crystal & space group & system & theory & remark & result \\
\hline
MgIn2Po4 & I-42m & - & PET-MAD-S 1.6 (machine-learned potential) & - & ΔH$_{f}$ -0.41 eV atom⁻¹ \\
Bi$_{3}$Ca$_{2}$Zn$_{2}$ & P$\bar{1}$ & - & HSEsol & doubtful: the average over energy may be far from the value at the Fermi level itself, and can even change the other way & near-Fermi-level density of states (DOS, window half-width ≈ 0.4 eV) 0.072 states/eV per atom \\
Nb$_{7}$Rh & R$\bar{3}$m & neutral missing Rh atom, Nb-rich case, periodic cell with 32 atoms & r2SCAN & - & defect formation enthalpy ΔH$_{f}$ 2.81 eV \\
rock-salt NpS & - & neutral missing Np atom, S-rich case, periodic cell with 32 atoms & PBEsol & - & defect formation enthalpy ΔH$_{f}$ -1.22 eV \\
Mg3ZnPt6Si2 & R3m & - & r2SCAN & - & near-Fermi-level density of states (DOS, window half-width ≈ 0.4 eV) 0.241 states/eV per atom; highest Γ-point phonon frequency of the simulation cell 478.3 cm^-1 \\
Nb12Cu3Pb & Fm-3 & - & optPBE-vdW & - & theoretical E$_{g}$ 0.00 eV \\
CoNi$_{4}$ & R$\bar{3}$m & - & PBEsol & - & polycrystalline transverse sound velocity 3.482 km/s; Debye temperature from elastic wave velocities 530.1 K \\
EuH$_{2}$ & Pnma & (010) face, slab thickness = 5.4 Å & PBEsol & - & slab thickness between the outermost nuclei 4.114 Å; smallest interatomic separation 2.168 Å \\
Ba$_{5}$Bi$_{2}$OTe & P4/mmm & I at the Te position, 1 out of 4 & r2SCAN & doubtful & ΔE$_{sub}$ 0.62 eV \\
Mg$_{2}$O$_{8}$Si$_{3}$ & C2/m & - & PBEsol & without LO-TO splitting & highest Γ-point phonon frequency 814 cm^-1 \\
Au$_{4}$Ni & I4/m & (100) face, slab thickness = 9.5 Å & r2SCAN & - & specific surface energy 1.34 J/m^2 \\
SbSeZr & Immm & (100) face, slab thickness = 9.4 Å & r2SCAN & - & WF 4.08 eV \\
AuCa$_{2}$Cu & P4/mmm & - & r2SCAN & - & near-Fermi-level density of states (DOS, window half-width ≈ 0.4 eV) 0.619 states/eV per atom \\
NbTi$_{2}$Zn & I4/mmm & (100) face, slab thickness = 7.9 Å & LDA (VWN) & - & near-Fermi-level density of states (DOS, window half-width ≈ 0.2 eV) 1.375 states/eV per atom \\
Co$_{8}$Ta$_{3}$W & P3m1 & neutral missing Co atom (site 3 of 4), calculated in a cell of 36 atoms & PBEsol & doubtful & total magnetization of the cell 4.358 μ_B \\
AuPd$_{3}$Sn & - & (001) film, ~9 Å thick, indexed on the ordered crystal's axes, outermost Sn replaced by Ag & PBEsol & - & mean nearest-neighbor separation 2.711 Å; height difference Δz between the highest and lowest atoms 6.981 Å; separation between a replacement atom and the closest atom in the rest of the thin film 2.792 Å \\
Fe$_{2}$Ir$_{3}$ & R$\bar{3}$m & - & r2SCAN & - & a-axis length 2.701 Å; c 32.15 Å; density 16.88 g/cm3; mean nearest-neighbor separation 2.612 Å; smallest interatomic separation 2.605 Å \\
AlFe$_{3}$ & Fm$\bar{3}$m & Sc at the Fe position (next to 4 Al and 4 Fe), 1 out of 24 & r2SCAN & doubtful & ΔE$_{sub}$ 0.42 eV \\
Ge$_{6}$PSi$_{14}$Sn$_{3}$ & P1 & middle pair & vdW-DF-cx & doubtful: it includes the strain energy of another functional's geometry & pair interaction energy (negative = attractive) 0.502 eV \\
Nb5Si3 & Fmmm & - & HISS & - & near-Fermi-level density of states (DOS, window half-width ≈ 0.4 eV) 0.299 states/eV per atom \\
Ge$_{4}$Ni$_{3}$PtRu$_{3}$ & P3m1 & - & rev-vdW-DF2 & - & near-Fermi-level density of states (DOS, window half-width ≈ 0.4 eV) 0.734 states/eV per atom \\
InAlTe3 & R3m & Co substituting for Al, 1 in 7 & rVV10 & doubtful: the result may have an error that comes from the set-up or the analysis & near-Fermi-level density of states (DOS, window half-width ≈ 0.4 eV) 0.193 states/eV per atom \\
Cu4Zn2Sn2CSe7 & Cm & far pair & WC & doubtful: it includes the strain energy of another functional's geometry & pair interaction energy (negative = attractive) -0.127 eV \\
Be$_{4}$BiP$_{6}$SbSn$_{4}$ & P1 & - & HSE06 & - & ΔE$_{mix}$ vs. C2 Be$_{2}$Sn$_{2}$P$_{3}$Sb and C2 Be$_{2}$Sn$_{2}$P$_{3}$Bi 0.547 meV atom⁻¹ \\
CdMgO$_{6}$Zn$_{4}$ & Pm & neutral missing O atom (site 4 of 6), vs. pure elements, 24 atoms/cell & LDA & doubtful: it includes the strain energy of another functional's geometry & defect formation enthalpy ΔH$_{f}$ 2.96 eV \\
N$_{5}$TaY$_{4}$ & I4 & (110) face, slab thickness = 10.5 Å & PET-OMat-S (machine-learned potential) & - & specific surface energy 1.41 J/m^2 \\
LaMgNO & Pca2$_{1}$ & - & PBEsol & without LO-TO splitting & highest Γ-point phonon frequency 571 cm^-1 \\
Ga$_{2}$S$_{4}$Zn & P$\bar{4}$2m & P at the S position, 1 out of 16 & r2SCAN & - & total magnetization of the cell 1 μ_B; maximum site-projected spin moment 0.462 μ_B \\
Al$_{3}$Co$_{2}$Pt & P4/mmm & (110) face, slab thickness = 7.9 Å & HSE06 & doubtful & WF 4.90 eV \\
BaAu3Ge & I4mm & (100) surface, 7.1 Å film & HSE06 & doubtful: it includes the strain energy of another functional's geometry & specific surface energy 0.64 J/m^2 \\
AlGaSe$_{3}$ & - & sheet & PBEsol & - & electron affinity (EA) 4.40 eV \\
GaPt$_{2}$Sc$_{2}$ & Immm & (100) face, slab thickness = 6.3 Å & r2SCAN & - & WF 4.06 eV \\